First-principles data

| formula | system | theory | remark | theoretical energy gap [eV] |
|---|---|---|---|---|
| rutile TiO₂ codoped with 1 Al_Ti and 1 Ta_Ti per 8 f.u. | (110) epilayer, -2% biaxial strain, most stable atomic arrangement identified, sp. gr. Cm | HSE06 on r2SCAN+rVV10 geometries | not checked against measurements; for one orientation of the dopants | 3.6 |